Computed values

Formula  Symmetry  Case  Method  Remark  Result
Ag_Mo defect 2.4 Å beneath the Si-terminated (110) surface of Mo3Si  -  -  BEEF-vdW on rescaled rev-vdW-DF2 geometries  the same calculation in rev-vdW-DF2 missed its lab check on pure metals  substitution energy of Ag for Mo relative to bulk Ag and bulk Mo 2.63 eV; energy of the impurity at this site relative to the same kind of site 4.1 Å deep (negative means more stable here) -0.28 eV
Al(CH3)Br2* on γ-TiAl(110) with Al termination  -  -  detailed balance with unit sticking on optB88-vdW//rev-vdW-DF2  the same calculation in rev-vdW-DF2 missed its lab check on binding energies; some starts fell apart, so it may be short-lived  log10 of the desorption rate constant in s⁻¹ at 200 °C -1.1; log10 of the desorption rate constant in s⁻¹ at 300 °C 2.0; log10 of the desorption rate constant in s⁻¹ at 400 °C 4.2
transition state for gas-phase ligand exchange between Al(CH3)2Cl and SiH2Cl2 to give Al(CH3)Cl2 and SiH2ClCH3  -  singlet pathway  ωB97X-D3(BJ)  -  imaginary frequency ν‡ (absolute value) 190 1/cm; aluminum–silicon interatomic distance for the additional bond joining the reactants 2.80 Å; Al–Si Mayer BO (additional inter-reactant bond) 0.16; Hirshfeld partial charge summed over the first reactant's atoms 0.05 e
amorphous InGaZnO4 (cooled at 3 K/ps)  -  O atom (bonded to 1 In and 3 Zn; 3.58 Å from the defect) at an O vacancy holding one H (charge +1; as H on metal; the missing O was bonded to 1 Ga and 3 Zn; nearest metals Ga at 1.8 Å, Zn at 1.9 Å, Zn at 2.9 Å, Zn at 3.1 Å and Ga at 3.3 Å)  HSE06 on r2SCAN geometries  such values missed their lab check; a learned potential made the glass; includes a lasting rearrangement of the glass  C_Q(¹⁷O) 2.91 MHz
unpassivated silicon (100) in the p(2×2) tilted-dimer structure  -  Ti atom (in I3Ti; bonded to 3 I, and to 3 Si of the surface) of reacted TiI4 (split into I3Ti (on Si) and I (on Si)), 0.85 nm⁻² coverage  HSE06 ΔSCF on r2SCAN+rVV10 geometries  not checked against measurements; other products may be lower; less sure, as electrons probably drifted into a level that the hole pulls down; less sure for a transition metal in a compound  core-level Ti 2p3/2 binding-energy shift (relative to Ti bonded to 4 I in gaseous titanium tetraiodide) -3.19 eV
Si0.5Ge0.5(100)-(2×1), with one H on each dimer atom  -  reaction Si-H* + BuSH → Si-SBu* + H2 (BuSH = butanethiol), 1.22 nm² cell  HSE06-D3(BJ)//r2SCAN+rVV10  not checked against measurements; one random arrangement of the alloy  reaction energy from the separated reactants to the adsorbed products -0.94 eV; reaction energy from the separated reactants to the separated products -0.87 eV; by-product desorption energy 0.07 eV
AlNi2Sc  Fm-3m, #225  -  HSE06  not checked against measurements; this method has a lower state, which isn't used  spin-summed Fermi surface area 34.8 Å⁻²; mean Fermi velocity v_F 6.93 ×10⁵ m/s; g(E_F), electronic density of states per atom at the Fermi level 0.433 states/(eV atom)
amorphous indium gallium oxide with an atomic In:Ga ratio of 1:5  -  In atom (bonded to 6 O at 2.00 to 2.57 Å), defect-free, melt-quenched sample 2  r2SCAN  such values missed their lab check, which had only other elements; a learned potential made the glass  ¹¹⁵In quadrupolar coupling constant C_Q -429 MHz; η (EFG) 0.26